Computed values

compound; space group; system; method; remark; result
monoclinic V₅S₈ (vanadium sulfide); C2/m; F replacing S (site 2 of 3), on 1 of 16 sublattice sites; r²SCAN; -; "net spin moment of the cell 19 μB; largest spin moment on one atom 1.958 μB"
BaH2Ni3V2O10; R-3m; Au substituting for Ni, 1 in 6; r²SCAN; not the ground state; "net spin moment of the cell 11 μB; largest spin moment on one atom 1.671 μB"
trigonal Ti-Ta-Mn compound TiTa₃Mn₈; P3m1; Zr replacing Ta (next to 12 Mn, 3 Ta and 1 Ti), on 1 of 9 sublattice sites; OFR2; doubtful; net spin moment of the cell 17.45 μB
HPbOI; -; P replacing O in a sheet, doped with 25% phosphorus; GGA-PBEsol; doubtful; "net spin moment of the cell 0.162 μB; largest spin moment on one atom 0.032 μB"
monoclinic MgWO₄; -; Re replacing Mg, on 1 of 4 sublattice sites; vdW-DF-cx; -; "net spin moment of the cell 1 μB; largest spin moment on one atom 0.830 μB"
In4GaP2As3; P1; neutral P vacancy (next to 1 Ga and 3 In), 30-atom cell; MS1; doubtful; "net spin moment of the cell 0.499 μB; largest spin moment on one atom 0.057 μB"
orthorhombic LiH₂SeI; Pmma; neutral H self-interstitial, simulation box of 40 atoms; r²SCAN; -; "net spin moment of the cell 1 μB; largest spin moment on one atom 0.259 μB"
TlAt; Fm-3m; neutral Tl-on-At antisite, 32-atom cell; TM; doubtful: the moment doesn't fit the electron count, so bands are partly filled on this k-mesh; "net spin moment of the cell 1.88 μB; largest spin moment on one atom 0.229 μB"
triclinic Ga₂Al₂NP₃; P1; neutral P vacancy (site 2 of 3), simulation box of 32 atoms; r2SCAN+D3(BJ); -; "net spin moment of the cell 1 μB; largest spin moment on one atom 0.099 μB"
TiO2-II; Pbcn; Y substituting for Ti, 1 in 8; r2SCAN+D3(BJ)-ATM; -; "net spin moment of the cell 1 μB; largest spin moment on one atom 0.236 μB"
In5GaAl2As8; Pm; neutral In vacancy (site 3 of 5), 32-atom cell; LDA; doubtful; "net spin moment of the cell 0.472 μB; largest spin moment on one atom 0.216 μB"
monoclinic ordered Mg₀.₂₅Zn₀.₇₅S₀.₇₅Te₀.₂₅; Pm; neutral Zn vacancy (site 2 of 3), simulation box of 32 atoms; TM; doubtful; "net spin moment of the cell 0.199 μB; largest spin moment on one atom 0.044 μB"
monoclinic Hg₄Zn₂Se₃Te₃; Pm; Sb replacing Te (next to 4 Hg), on 1 of 6 sublattice sites; r2SCAN0; doubtful; "net spin moment of the cell 0.001 μB; largest spin moment on one atom 0.003 μB"
CsK2PdF5; P4/mbm; neutral F vacancy (6-fold site), 36-atom cell; GGA-PBEsol; -; "net spin moment of the cell 1 μB; largest spin moment on one atom 0.545 μB"
monoclinic BaCrSeO₆; C2; neutral Ba self-interstitial, simulation box of 27 atoms; TASK; -; "net spin moment of the cell 8.001 μB; largest spin moment on one atom 2.960 μB"
orthorhombic perovskite ScAlO₃; -; Ca replacing Sc, on 1 of 8 sublattice sites; GGA-PBEsol; doubtful; "net spin moment of the cell 0.335 μB; largest spin moment on one atom 0.048 μB"
monoclinic Al₂B₅N₇; Cm; neutral N vacancy (site 1 of 4), simulation box of 70 atoms; r2SCAN+rVV10; -; "net spin moment of the cell 1 μB; largest spin moment on one atom 0.124 μB"
Mn3O4; I41/a; neutral Mn vacancy (site 2 of 2), 28-atom cell; AM05; -; "net spin moment of the cell 5 μB; largest spin moment on one atom 4.308 μB"
tetragonal Al₅NP₄; I4̄; neutral antisite P on the Al sublattice (next to 4 P), simulation box of 30 atoms; GGA-PBEsol; doubtful; "net spin moment of the cell 0.468 μB; largest spin moment on one atom 0.040 μB"
reidite (ZrSiO4); I41/a; Ir substituting for Si, 25% Ir; GGA-PBEsol; -; "net spin moment of the cell 1 μB; largest spin moment on one atom 0.600 μB"
H-type La₂Si₂O₇; -; neutral La vacancy (site 1 of 4), simulation box of 44 atoms; N12; -; "net spin moment of the cell 2.998 μB; largest spin moment on one atom 0.573 μB"
SnB2O3F2; P31m; Al substituting for Sn, 1 in 8; vdW-DF; -; "net spin moment of the cell 1 μB; largest spin moment on one atom 0.727 μB"
monoclinic GeSiN₂O; Pc; C replacing N (site 1 of 4), on 1 of 16 sublattice sites; r²SCAN; -; "net spin moment of the cell 1 μB; largest spin moment on one atom 0.486 μB"
orthorhombic In₅AlP₄Sb₂; Pmm2; neutral antisite Sb on the In sublattice (next to 2 P and 2 Sb), simulation box of 24 atoms; r²SCAN; -; "net spin moment of the cell 0.063 μB; largest spin moment on one atom 0.017 μB"
rhombohedral Ba₂BiTaO₆ (barium bismuth tantalum oxide); R3̄; W replacing Ba, on 1 of 6 sublattice sites; HLE17; -; "net spin moment of the cell 2.007 μB; largest spin moment on one atom 1.717 μB"
cubic NaCaIrH₆ (sodium calcium iridium hydride); F4̄3m; neutral H vacancy, simulation box of 72 atoms; r²SCAN; -; net spin moment of the cell 1 μB
RaSrBr4; R-3m; Bi substituting for Sr, 1 in 4; rSCAN; -; "net spin moment of the cell 1 μB; largest spin moment on one atom 0.623 μB"
orthorhombic BaHgSe₂ (barium mercury selenide); Pmc2₁; Cl replacing Se (site 4 of 4), on 1 of 16 sublattice sites; r2SCAN+D3(BJ); doubtful; "net spin moment of the cell 0.333 μB; largest spin moment on one atom 0.052 μB"
Li3TaO4; I-43m; Mg substituting for Li, 1 in 12; r2SCAN+rVV10; -; "net spin moment of the cell 1 μB; largest spin moment on one atom 0.315 μB"
trigonal In₆NP₅; P3m1; Si replacing N, on 1 of 4 sublattice sites; GGA-PBEsol; doubtful: the moment doesn't fit the electron count, so bands are partly filled on this k-mesh; "net spin moment of the cell 0.640 μB; largest spin moment on one atom 0.142 μB"
monoclinic Na₃Mn₂SbO₆; C2/m; neutral Sb vacancy, simulation box of 48 atoms; r2SCAN+rVV10; -; "net spin moment of the cell 1 μB; largest spin moment on one atom 4.370 μB"
orthorhombic ordered Ga₀.₇₅Al₀.₂₅N; Fmm2; neutral N vacancy (site 1 of 4), simulation box of 32 atoms; GGA-PBEsol; doubtful: the moment doesn't fit the electron count, so bands are partly filled on this k-mesh; "net spin moment of the cell 0.704 μB; largest spin moment on one atom 0.069 μB"